compound	symmetry	system	method	remark	result
TiWN2	P3m1	(11-20) surface, 7.6 Å film	HSEsol	-	workfunction 3.84 eV
CaBiS2Cl	C2/m	(100) surface, 19.7 Å film	WC	-	electron affinity χ 4.12 eV
chalcopyrite copper gallium ditelluride	-	substitutional As on the Cu site (As_{Cu}), 1/8 substitution	PET-MAD-S 1.6 (machine-learned potential)	-	substitution energy 2.27 eV
rhombohedral ordered HfGa0.5Al1.5	R-3m	neutral Hf on the Ga site (Hf_{Ga}), 24 atoms/cell	TM	-	near-Fermi-level density of states (DOS, window half-width ≈ 0.4 eV) 0.477 states/eV per atom
γ′-trinickel aluminide(311)	-	5.3 Å slab	HSEsol	-	total magnetic moment per atom 0.42 μB/atom
Pt3In4	R-3m	neutral In-on-Pt antisite (next to 6 In and 2 Pt), 28-atom cell	rVV10	-	near-Fermi-level density of states (DOS, window half-width ≈ 0.4 eV) 0.417 states/eV per atom
tetragonal WSi2C3(100)	I-4m2	7.8 Å slab	LDA	-	calculated E_gap 0.00 eV
trigonal Hg3S2Se(11-20)	P3m1	8.4 Å slab	WC	doubtful: it includes the strain energy of another functional's geometry	surface energy 0.29 J m⁻²
trigonal ZrHfAsP(11-20)	P-3m1	3.7 Å slab	GGA-PBEsol	-	surface energy 1.50 J m⁻²
orthorhombic In3Zn3Sc2	Pmmm	-	HSE	-	near-Fermi-level density of states (DOS, window half-width ≈ 0.4 eV) 0.387 states/eV per atom
rhombohedral Nb3HfCa4N8	R-3m	neutral N-site vacancy (V_{N}) (next to 3 Ca and 3 Nb), 32 atoms/cell	optB88-vdW	-	near-Fermi-level density of states (DOS, window half-width ≈ 0.4 eV) 0.325 states/eV per atom
NbIr4Al5	P4/mmm	(110) surface, 8.4 Å film	MS-B86bl	doubtful: it includes the strain energy of another functional's geometry	surface energy 2.19 J m⁻²